DFT results

W3MoS6Se2 (P-6m2) / HSEsol / calculated largest spacing between adjacent energy levels near the Fermi level 0.574 eV / calculated highest occupied to lowest unoccupied eigenvalue gap 0.574 eV
beta-As2Te3 (R-3m) / HSE06+D3 / calculated bandgap 0.4 eV [experiment: As2Te3 (amorphous): optical gap = 0.82 eV (298 K, Tauc extrapolation, quadratic law, optical absorption)]
Cd6S5Se (P-4m2), Hg replacing Cd (Hg(Cd)) (site 1 of 3), 1 out of 12 / PBEsol / substitution energy E_sub 0.9 eV
LiCrBr4, neutral vacancy on the Cr sublattice (V(Cr)) in a sheet, 36-site supercell / LDA / electron affinity (EA) 6.5 eV
Hf2TiS4Se2, neutral Se antisite on the S site (Se(S)) (next to 2 Hf and 1 Ti) in a sheet, 27-site supercell / optPBE-vdW / IP 5.9 eV
SrSc2O4 (Fd-3m), Cd replacing Sc (Cd(Sc)), 1 out of 8 / optB88-vdW / total spin moment ms of the cell 1 Bohr magnetons / largest local magnetic moment (spin contribution) 0.159 Bohr magnetons
Bi3Sb3S4Te5 (P1), sheet, 2 layers / LDA (remark: doubtful: the gap is so narrow that the bands may be inverted) / me* 0.12 m_0
Ba2IrNiZn6 (R-3m) / PBEsol / mean density of states in a window of roughly ±0.2 eV centred on EF 0.446 states/eV per atom / G_Hill 23.97 GPa / Young's modulus (Voigt–Reuss–Hill average) 63.88 GPa / stiffness matrix element C11 106.4 GPa / stiffness matrix element C12 42.52 GPa / stiffness matrix element C13 51.46 GPa